Simulation summary

1. W2MnCoB2 (space group Pmn21): r²SCAN compression modulus 312 GPa
2. Fe2MoO6 (space group Pbcn): r²SCAN+U compression modulus 199 GPa
3. AlSiCN (space group Pmc2_1): r²SCAN compression modulus 219 GPa
4. B3 magnesium sulphide: r²SCAN+rVV10 compression modulus 61 GPa; vs expt.: MgS (Fm-3m): bulk modulus 78.9 GPa
5. SnC2 (space group Pa-3): GGA-PBEsol compression modulus 97 GPa
6. NaSrBr3 (space group R3c): r²SCAN compression modulus 19 GPa
7. BaLaScZrO6 (space group C2/m): r²SCAN compression modulus 160 GPa
8. HfZrO4 (HZO) (space group Cmmm): r²SCAN compression modulus 220 GPa
9. Cr2AlB2 MAB phase: r²SCAN compression modulus 206 GPa
10. Ag2HgSiTeS3 (space group Cm): r²SCAN+rVV10 compression modulus 50 GPa
11. NaGdTaNbO7 (space group Imma): r²SCAN compression modulus 155 GPa
12. Sc3HfAs4 (space group Pm-3m): r²SCAN compression modulus 104 GPa
13. K2MgGeO4 (space group Pca2_1): r²SCAN compression modulus 59 GPa
14. Li3Rh (space group P6_3/mmc): r²SCAN compression modulus 38 GPa
15. LiLa3Y3Al3Te2Se12 (space group P3): r²SCAN+rVV10 compression modulus 50 GPa
16. AgCd3 (space group P-6m2): r²SCAN compression modulus 68 GPa
17. Cs4NiPdSbP3 (space group P21/m): r²SCAN compression modulus 19 GPa
18. NdAlO3 (neodymium aluminate) (space group R-3c): r²SCAN+rVV10 compression modulus 212 GPa
19. Lu2PSe (space group I41/amd): r²SCAN+rVV10 compression modulus 96 GPa
20. CuZnAsO4 (space group P3_1): r²SCAN+U compression modulus 25 GPa
21. BaCa3Se4 (space group R-3m): r²SCAN+rVV10 compression modulus 50 GPa
22. MgZrOsSn (space group F-43m): r²SCAN compression modulus 151 GPa
23. TmZr2Te3 (space group P-62m): r²SCAN+rVV10 compression modulus 91 GPa
24. HfSnO4 (space group Pmn2_1): r²SCAN compression modulus 217 GPa